rev-vdW-DF2 run on hexagonal ZrReS4 (P-6m2, No. 187), pressure: 2 GPa finished: mean atomic volume = 19.1 Å^3/atom
AM05 run on B2 MnAu finished: mean atomic volume = 15.5 Å^3/atom
DFT (PBE) run on orthorhombic Ni2Ge, (010)-plane biaxial strain: +1.5% finished: mean atomic volume = 12.2 Å^3/atom
PET-OMAD-S (machine-learned potential) run on trigonal GePbCSn (P3m1, No. 156) finished: mean atomic volume = 22.1 Å^3/atom